Simulation summary

We ran HSE06 hybrid DFT on a Ge atom (bonded to 1 F at 1.73 Å, 2 O at 1.75 Å and 1 Ge at 2.43 Å; bonded to the added F; 0.9 Å into the amorphous GeO2 from the interface) at a Ge dangling bond (backed by two O and one Ge) with added F (charge 0; 1.7 Å into the amorphous GeO2 from the interface) in a stack of GeO2-covered Ge(001) (model #2) (remark: one small model of the interface) and found that its IAO-derived net atomic charge q(Ge) in the ground state is 1.31 e.